Relaxed structures from a DFT study of N2O adsorbed on Rh(111) precovered with 9.9 CO per nm²

They can include metastable forms and reference structures, such as a clean host or a free molecule. Learned potentials proposed many of the starting structures, and made any amorphous part.

A slab (C10N2O11Rh64), relaxed in rev-vdW-DF2 with the first 32 atoms held:
87
Lattice="10.7803 0 0 -5.3901 9.336 0 0 0 25" pbc="T T F"
Rh 0 1.556 6
Rh 2.695 1.556 6
Rh 5.39 1.556 6
Rh 8.085 1.556 6
Rh -1.347 3.89 6
Rh 1.347 3.89 6
Rh 4.043 3.89 6
Rh 6.738 3.89 6
Rh -2.695 6.224 6
Rh 0 6.224 6
Rh 2.695 6.224 6
Rh 5.39 6.224 6
Rh -4.043 8.558 6
Rh -1.348 8.558 6
Rh 1.348 8.558 6
Rh 4.043 8.558 6
Rh 1.347 0.778 8.2
Rh 4.043 0.778 8.2
Rh 6.738 0.778 8.2
Rh 9.433 0.778 8.2
Rh 0 3.112 8.2
Rh 2.695 3.112 8.2
Rh 5.39 3.112 8.2
Rh 8.085 3.112 8.2
Rh -1.347 5.446 8.2
Rh 1.347 5.446 8.2
Rh 4.043 5.446 8.2
Rh 6.738 5.446 8.2
Rh -2.695 7.78 8.2
Rh 0 7.78 8.2
Rh 2.695 7.78 8.2
Rh 5.39 7.78 8.2
Rh 2.688 0.009 10.379
Rh 5.387 0.002 10.366
Rh 8.08 0.006 10.381
Rh 10.764 0.008 10.367
Rh 1.352 2.332 10.382
Rh 4.031 2.335 10.379
Rh 6.742 2.332 10.374
Rh 9.42 2.336 10.38
Rh -0.008 4.677 10.38
Rh 2.68 4.678 10.367
Rh 5.388 4.674 10.355
Rh 8.08 4.671 10.366
Rh -1.344 6.999 10.374
Rh 1.34 7.003 10.381
Rh 4.045 7.001 10.361
Rh 6.731 7.001 10.355
Rh 5.387 6.226 12.488
Rh -0.003 1.563 12.626
Rh 2.688 1.56 12.592
Rh 5.384 1.573 12.622
Rh -1.346 3.889 12.642
Rh 1.34 3.889 12.625
Rh -1.365 8.555 12.623
Rh 1.33 8.568 12.601
Rh 8.079 1.551 12.664
Rh 4.053 3.904 12.653
Rh 6.718 3.905 12.658
Rh -2.718 6.233 12.657
Rh 0.001 6.232 12.664
Rh 2.71 6.235 12.681
Rh -4.049 8.541 12.653
Rh 4.041 8.539 12.681
C 5.361 0.017 14.029
C -0.002 3.113 14.085
C 5.36 3.188 14.106
C 2.739 4.648 14.08
C 8.014 4.709 14.086
C -2.773 7.77 14.106
C -5.351 9.308 14.08
C 2.984 7.613 14.17
C 8.072 1.529 14.519
C 0.017 6.249 14.519
N 2.692 1.558 14.65
O 5.384 0.005 15.211
O 0.057 0.025 15.258
O 0.014 3.104 15.263
O 5.354 3.133 15.282
O 2.701 4.606 15.258
O 8.051 4.689 15.263
O 2.878 7.675 15.335
O -2.73 7.802 15.282
O 8.075 1.516 15.664
O 0.03 6.253 15.664
N 2.694 1.558 15.787
O 2.697 1.558 16.961

A slab (C10N2O11Rh64), relaxed in rev-vdW-DF2 with the first 32 atoms held:
87
Lattice="10.7803 0 0 -5.3901 9.336 0 0 0 25" pbc="T T F"
Rh 0 1.556 6
Rh 2.695 1.556 6
Rh 5.39 1.556 6
Rh 8.085 1.556 6
Rh -1.347 3.89 6
Rh 1.347 3.89 6
Rh 4.043 3.89 6
Rh 6.738 3.89 6
Rh -2.695 6.224 6
Rh 0 6.224 6
Rh 2.695 6.224 6
Rh 5.39 6.224 6
Rh -4.043 8.558 6
Rh -1.348 8.558 6
Rh 1.348 8.558 6
Rh 4.043 8.558 6
Rh 1.347 0.778 8.2
Rh 4.043 0.778 8.2
Rh 6.738 0.778 8.2
Rh 9.433 0.778 8.2
Rh 0 3.112 8.2
Rh 2.695 3.112 8.2
Rh 5.39 3.112 8.2
Rh 8.085 3.112 8.2
Rh -1.347 5.446 8.2
Rh 1.347 5.446 8.2
Rh 4.043 5.446 8.2
Rh 6.738 5.446 8.2
Rh -2.695 7.78 8.2
Rh 0 7.78 8.2
Rh 2.695 7.78 8.2
Rh 5.39 7.78 8.2
Rh 2.691 0.01 10.379
Rh 5.389 0.001 10.357
Rh 8.081 0.008 10.387
Rh 10.762 0.002 10.357
Rh 1.356 2.329 10.38
Rh 4.032 2.333 10.379
Rh 6.736 2.334 10.37
Rh 9.428 2.336 10.371
Rh -0.005 4.671 10.371
Rh 2.684 4.683 10.357
Rh 5.386 4.671 10.371
Rh 8.076 4.673 10.352
Rh -1.349 7.003 10.37
Rh 1.339 7.002 10.387
Rh 4.047 7 10.388
Rh 6.732 7.004 10.371
Rh -0.005 1.562 12.627
Rh 2.69 1.559 12.596
Rh 5.388 1.56 12.629
Rh -1.353 3.893 12.578
Rh 1.34 3.891 12.627
Rh 4.048 3.893 12.628
Rh 6.736 3.89 12.583
Rh -2.696 6.226 12.583
Rh 2.692 6.232 12.641
Rh -4.042 8.552 12.628
Rh -1.352 8.557 12.629
Rh 1.349 8.557 12.644
Rh 4.035 8.556 12.641
Rh 8.08 1.593 12.678
Rh -0.035 6.211 12.678
Rh 5.418 6.208 12.674
C 0.036 3.091 14.05
C 0.018 0.017 14.057
C 5.373 0.01 14.063
C 5.335 3.092 14.053
C 2.689 4.644 14.057
C -2.706 7.838 14.053
C 2.683 7.787 14.098
C 8.075 1.683 14.527
C -0.116 6.169 14.527
C 5.471 6.178 14.525
N 2.688 1.56 14.658
O 0.029 0.024 15.238
O 5.357 0.019 15.244
O -0.039 3.135 15.227
O 5.403 3.133 15.231
O 2.689 4.631 15.238
O -2.707 7.759 15.231
O 2.685 7.786 15.275
O 8.074 1.712 15.674
O -0.142 6.155 15.674
O 5.487 6.169 15.672
N 2.689 1.559 15.795
O 2.69 1.558 16.971

A slab (C10N2O11Rh64), relaxed in rev-vdW-DF2 with the first 32 atoms held:
87
Lattice="10.7803 0 0 -5.3901 9.336 0 0 0 25" pbc="T T F"
Rh 0 1.556 6
Rh 2.695 1.556 6
Rh 5.39 1.556 6
Rh 8.085 1.556 6
Rh -1.347 3.89 6
Rh 1.347 3.89 6
Rh 4.043 3.89 6
Rh 6.738 3.89 6
Rh -2.695 6.224 6
Rh 0 6.224 6
Rh 2.695 6.224 6
Rh 5.39 6.224 6
Rh -4.043 8.558 6
Rh -1.348 8.558 6
Rh 1.348 8.558 6
Rh 4.043 8.558 6
Rh 1.347 0.778 8.2
Rh 4.043 0.778 8.2
Rh 6.738 0.778 8.2
Rh 9.433 0.778 8.2
Rh 0 3.112 8.2
Rh 2.695 3.112 8.2
Rh 5.39 3.112 8.2
Rh 8.085 3.112 8.2
Rh -1.347 5.446 8.2
Rh 1.347 5.446 8.2
Rh 4.043 5.446 8.2
Rh 6.738 5.446 8.2
Rh -2.695 7.78 8.2
Rh 0 7.78 8.2
Rh 2.695 7.78 8.2
Rh 5.39 7.78 8.2
Rh 2.691 0.013 10.373
Rh 5.384 0.005 10.354
Rh 8.08 0.006 10.378
Rh 10.766 0.005 10.357
Rh 1.353 2.335 10.382
Rh 4.034 2.339 10.381
Rh 6.745 2.333 10.371
Rh 9.42 2.336 10.372
Rh -0.002 4.675 10.379
Rh 2.686 4.678 10.359
Rh 5.385 4.676 10.377
Rh 8.075 4.673 10.356
Rh -1.34 6.994 10.366
Rh 1.344 7.001 10.384
Rh 4.044 6.999 10.383
Rh 6.727 6.997 10.365
Rh 2.694 1.527 12.603
Rh 0.002 1.566 12.626
Rh 5.388 1.569 12.628
Rh -1.341 3.886 12.642
Rh 1.344 3.889 12.63
Rh 4.041 3.894 12.631
Rh 6.726 3.882 12.642
Rh -2.7 6.236 12.581
Rh 2.695 6.233 12.645
Rh -4.032 8.551 12.566
Rh -1.365 8.556 12.57
Rh 1.349 8.557 12.65
Rh 4.037 8.554 12.648
Rh 8.083 1.557 12.657
Rh -0.033 6.244 12.663
Rh 5.418 6.24 12.668
C 0.034 0.02 14.015
C 5.35 0.02 14.018
C 8.081 4.657 14.028
C 0.016 3.112 14.083
C 5.341 3.115 14.088
C 2.689 4.657 14.061
C 2.683 7.778 14.1
C 8.075 1.556 14.513
C -0.097 6.281 14.516
C 5.473 6.283 14.52
N 2.687 1.524 14.652
O 2.688 4.642 15.242
O -2.699 4.757 15.206
O -5.244 9.311 15.193
O -0.15 9.312 15.197
O 0.027 3.1 15.263
O 5.336 3.103 15.267
O 2.684 7.782 15.278
O 8.073 1.555 15.659
O -0.118 6.295 15.662
O 5.496 6.299 15.666
N 2.687 1.603 15.786
O 2.686 1.669 16.96

A slab (C10N2O11Rh64), relaxed in rev-vdW-DF2 with the first 32 atoms held:
87
Lattice="10.7803 0 0 -5.3901 9.336 0 0 0 25" pbc="T T F"
Rh 0 1.556 6
Rh 2.695 1.556 6
Rh 5.39 1.556 6
Rh 8.085 1.556 6
Rh -1.347 3.89 6
Rh 1.347 3.89 6
Rh 4.043 3.89 6
Rh 6.738 3.89 6
Rh -2.695 6.224 6
Rh 0 6.224 6
Rh 2.695 6.224 6
Rh 5.39 6.224 6
Rh -4.043 8.558 6
Rh -1.348 8.558 6
Rh 1.348 8.558 6
Rh 4.043 8.558 6
Rh 1.347 0.778 8.2
Rh 4.043 0.778 8.2
Rh 6.738 0.778 8.2
Rh 9.433 0.778 8.2
Rh 0 3.112 8.2
Rh 2.695 3.112 8.2
Rh 5.39 3.112 8.2
Rh 8.085 3.112 8.2
Rh -1.347 5.446 8.2
Rh 1.347 5.446 8.2
Rh 4.043 5.446 8.2
Rh 6.738 5.446 8.2
Rh -2.695 7.78 8.2
Rh 0 7.78 8.2
Rh 2.695 7.78 8.2
Rh 5.39 7.78 8.2
Rh 2.69 0.006 10.381
Rh 5.374 0.008 10.367
Rh 8.079 0.009 10.379
Rh 10.777 0.002 10.366
Rh 1.352 2.332 10.374
Rh 4.03 2.336 10.38
Rh 6.742 2.332 10.382
Rh 9.421 2.335 10.379
Rh -0.002 4.674 10.355
Rh 2.69 4.671 10.367
Rh 5.382 4.677 10.38
Rh 8.07 4.678 10.367
Rh -1.345 7.001 10.361
Rh 1.341 7.001 10.355
Rh 4.046 6.999 10.374
Rh 6.73 7.003 10.381
Rh -0.004 6.226 12.488
Rh -0.006 1.572 12.621
Rh 5.387 1.563 12.626
Rh 8.079 1.56 12.593
Rh 4.044 3.889 12.641
Rh 6.73 3.889 12.626
Rh -4.059 8.567 12.603
Rh 4.026 8.555 12.621
Rh 2.689 1.551 12.663
Rh -1.337 3.904 12.654
Rh 1.329 3.905 12.659
Rh -2.68 6.235 12.679
Rh 2.673 6.233 12.659
Rh 5.391 6.232 12.663
Rh -1.349 8.54 12.679
Rh 1.341 8.542 12.654
C 10.75 0.018 14.028
C 5.393 3.111 14.085
C -0.029 3.197 14.107
C -2.651 4.651 14.08
C 2.627 4.707 14.086
C 2.607 7.763 14.107
C 0.037 9.306 14.08
C -2.421 7.622 14.166
C 2.681 1.532 14.519
C 5.405 6.249 14.519
N 8.084 1.557 14.65
O 10.768 0.007 15.211
O 5.444 0.024 15.259
O -0.036 3.138 15.283
O 5.407 3.103 15.262
O 8.092 4.61 15.259
O 2.664 4.686 15.263
O -2.526 7.683 15.331
O 2.654 7.798 15.283
O 2.683 1.52 15.664
O 5.415 6.253 15.664
N 8.092 1.552 15.787
O 8.101 1.547 16.962

A slab (C10N2O11Rh64), relaxed in rev-vdW-DF2 with the first 32 atoms held:
87
Lattice="10.7803 0 0 -5.3901 9.336 0 0 0 25" pbc="T T F"
Rh 0 1.556 6
Rh 2.695 1.556 6
Rh 5.39 1.556 6
Rh 8.085 1.556 6
Rh -1.347 3.89 6
Rh 1.347 3.89 6
Rh 4.043 3.89 6
Rh 6.738 3.89 6
Rh -2.695 6.224 6
Rh 0 6.224 6
Rh 2.695 6.224 6
Rh 5.39 6.224 6
Rh -4.043 8.558 6
Rh -1.348 8.558 6
Rh 1.348 8.558 6
Rh 4.043 8.558 6
Rh 1.347 0.778 8.2
Rh 4.043 0.778 8.2
Rh 6.738 0.778 8.2
Rh 9.433 0.778 8.2
Rh 0 3.112 8.2
Rh 2.695 3.112 8.2
Rh 5.39 3.112 8.2
Rh 8.085 3.112 8.2
Rh -1.347 5.446 8.2
Rh 1.347 5.446 8.2
Rh 4.043 5.446 8.2
Rh 6.738 5.446 8.2
Rh -2.695 7.78 8.2
Rh 0 7.78 8.2
Rh 2.695 7.78 8.2
Rh 5.39 7.78 8.2
Rh -0.001 0.005 10.384
Rh 2.682 0.002 10.366
Rh 5.38 0.002 10.368
Rh 8.078 0.002 10.357
Rh -1.337 2.331 10.367
Rh 1.34 2.332 10.382
Rh 4.042 2.329 10.369
Rh 6.726 2.333 10.355
Rh -2.696 4.681 10.366
Rh -0.008 4.675 10.358
Rh 2.687 4.678 10.374
Rh 5.378 4.678 10.36
Rh -4.04 7.003 10.382
Rh -1.357 7.004 10.379
Rh 1.351 6.997 10.372
Rh 4.033 7.003 10.378
Rh 5.411 1.574 12.517
Rh 8.061 1.574 12.579
Rh -1.369 3.884 12.583
Rh 1.351 3.886 12.631
Rh 4.039 3.87 12.641
Rh 6.741 3.874 12.58
Rh -0.002 6.236 12.625
Rh 5.387 6.232 12.642
Rh -4.055 8.555 12.637
Rh 1.323 8.565 12.649
Rh 4.04 8.558 12.641
Rh -0.036 1.574 12.666
Rh 2.705 1.56 12.653
Rh -2.698 6.195 12.661
Rh 2.689 6.226 12.658
Rh -1.35 8.567 12.664
C 8.027 0.042 14.024
C 5.392 4.6 14.021
C -0.001 4.677 14.013
C 2.721 0.03 14.086
C 2.738 3.078 14.101
C 5.374 7.789 14.092
C -0.025 7.898 14.114
C -0.099 1.615 14.519
C -2.706 6.136 14.515
C 2.68 6.233 14.515
O 8.051 0.134 15.203
O -0.08 4.638 15.191
O 5.478 4.579 15.201
O 2.673 0.009 15.262
O 5.32 1.532 15.265
O 2.704 3.11 15.276
O -0.012 7.83 15.288
O 5.374 7.788 15.269
O -0.121 1.63 15.665
O -2.709 6.117 15.661
O 2.679 6.236 15.661
N 5.998 1.919 16.173
N 6.637 2.282 17.033

A slab (C10N2O11Rh64), relaxed in rev-vdW-DF2 with the first 32 atoms held:
87
Lattice="10.7803 0 0 -5.3901 9.336 0 0 0 25" pbc="T T F"
Rh 0 1.556 6
Rh 2.695 1.556 6
Rh 5.39 1.556 6
Rh 8.085 1.556 6
Rh -1.347 3.89 6
Rh 1.347 3.89 6
Rh 4.043 3.89 6
Rh 6.738 3.89 6
Rh -2.695 6.224 6
Rh 0 6.224 6
Rh 2.695 6.224 6
Rh 5.39 6.224 6
Rh -4.043 8.558 6
Rh -1.348 8.558 6
Rh 1.348 8.558 6
Rh 4.043 8.558 6
Rh 1.347 0.778 8.2
Rh 4.043 0.778 8.2
Rh 6.738 0.778 8.2
Rh 9.433 0.778 8.2
Rh 0 3.112 8.2
Rh 2.695 3.112 8.2
Rh 5.39 3.112 8.2
Rh 8.085 3.112 8.2
Rh -1.347 5.446 8.2
Rh 1.347 5.446 8.2
Rh 4.043 5.446 8.2
Rh 6.738 5.446 8.2
Rh -2.695 7.78 8.2
Rh 0 7.78 8.2
Rh 2.695 7.78 8.2
Rh 5.39 7.78 8.2
Rh 6.728 7.006 10.345
Rh 2.696 0.004 10.366
Rh 10.773 0.003 10.366
Rh 1.344 2.345 10.372
Rh 4.036 2.337 10.355
Rh 6.732 2.344 10.381
Rh 9.422 2.337 10.358
Rh 0.006 4.668 10.381
Rh 2.685 4.671 10.379
Rh 5.387 4.668 10.37
Rh 8.081 4.67 10.372
Rh -1.345 7.003 10.376
Rh 1.339 7.012 10.357
Rh 4.031 7.003 10.377
Rh -0.007 9.332 10.388
Rh 2.697 9.332 10.388
Rh -4.049 8.561 12.516
Rh 0.005 1.546 12.578
Rh 8.075 1.55 12.636
Rh 2.685 1.555 12.583
Rh 5.393 1.552 12.639
Rh -1.354 3.9 12.638
Rh 4.042 3.899 12.636
Rh -2.705 6.231 12.581
Rh -0.01 6.228 12.639
Rh 2.693 6.229 12.637
Rh 5.387 6.222 12.588
Rh 1.344 8.564 12.636
Rh 1.345 3.858 12.665
Rh 6.731 3.927 12.676
Rh -1.416 8.562 12.684
Rh 4.1 8.555 12.684
C 4.054 2.334 14.031
C 9.414 2.341 14.021
C 6.727 0.775 14.09
C -1.348 5.45 14.052
C 4.021 5.459 14.056
C 1.334 7.013 14.067
C 1.339 3.84 14.514
C 6.725 3.995 14.528
C -1.545 8.535 14.53
C 4.203 8.538 14.529
O -1.283 2.289 15.2
O 3.975 2.293 15.209
O -1.434 5.496 15.228
O 4.096 5.497 15.233
O 1.338 7.012 15.246
O 6.728 0.778 15.267
O 1.333 0.762 15.652
O 1.338 3.859 15.662
O 6.725 4.007 15.674
O -1.576 8.509 15.677
O 4.226 8.517 15.677
N 1.083 1.038 16.788
N 0.843 1.303 17.862

A slab (C10N2O11Rh64), relaxed in rev-vdW-DF2 with the first 32 atoms held:
87
Lattice="10.7803 0 0 -5.3901 9.336 0 0 0 27.5" pbc="T T F"
Rh 0 1.556 6
Rh 2.695 1.556 6
Rh 5.39 1.556 6
Rh 8.085 1.556 6
Rh -1.347 3.89 6
Rh 1.347 3.89 6
Rh 4.043 3.89 6
Rh 6.738 3.89 6
Rh -2.695 6.224 6
Rh 0 6.224 6
Rh 2.695 6.224 6
Rh 5.39 6.224 6
Rh -4.043 8.558 6
Rh -1.348 8.558 6
Rh 1.348 8.558 6
Rh 4.043 8.558 6
Rh 1.347 0.778 8.2
Rh 4.043 0.778 8.2
Rh 6.738 0.778 8.2
Rh 9.433 0.778 8.2
Rh 0 3.112 8.2
Rh 2.695 3.112 8.2
Rh 5.39 3.112 8.2
Rh 8.085 3.112 8.2
Rh -1.347 5.446 8.2
Rh 1.347 5.446 8.2
Rh 4.043 5.446 8.2
Rh 6.738 5.446 8.2
Rh -2.695 7.78 8.2
Rh 0 7.78 8.2
Rh 2.695 7.78 8.2
Rh 5.39 7.78 8.2
Rh 2.691 0.01 10.35
Rh 5.385 0.006 10.361
Rh 8.08 0.007 10.382
Rh 10.766 0.006 10.363
Rh 1.35 2.338 10.363
Rh 4.039 2.343 10.364
Rh 6.742 2.333 10.375
Rh 9.421 2.336 10.377
Rh -0.001 4.675 10.383
Rh 2.687 4.678 10.368
Rh 5.384 4.675 10.38
Rh 8.075 4.67 10.361
Rh -1.34 6.995 10.368
Rh 1.343 7.002 10.388
Rh 4.044 7.001 10.385
Rh 6.726 6.997 10.366
Rh 2.69 1.533 12.492
Rh -1.34 3.888 12.63
Rh 6.727 3.886 12.619
Rh -2.701 6.247 12.584
Rh 2.691 6.237 12.64
Rh -4.023 8.565 12.585
Rh -1.378 8.573 12.583
Rh 1.343 8.563 12.649
Rh 4.038 8.559 12.65
Rh 0.02 1.567 12.654
Rh 5.366 1.572 12.668
Rh 8.08 1.561 12.659
Rh 1.35 3.878 12.656
Rh 4.032 3.885 12.676
Rh -0.033 6.247 12.666
Rh 5.414 6.24 12.66
C 0.108 0.047 14.044
C 5.287 0.036 14.047
C 8.075 4.66 14.006
C 5.204 3.032 14.137
C 0.076 3.075 14.11
C 2.679 4.633 14.09
C 2.682 7.796 14.094
C 8.061 1.566 14.516
C -0.102 6.278 14.52
C 5.458 6.268 14.515
O -2.716 4.74 15.185
O -5.22 9.31 15.22
O -0.174 9.295 15.223
O 0.028 3.099 15.284
O 5.288 3.07 15.308
O 2.669 4.681 15.266
O 2.683 7.795 15.271
O 8.052 1.566 15.662
O -0.128 6.288 15.666
O 5.471 6.274 15.661
O 2.92 1.51 17.216
N 3.571 1.283 18.187
N 4.187 1.065 19.114
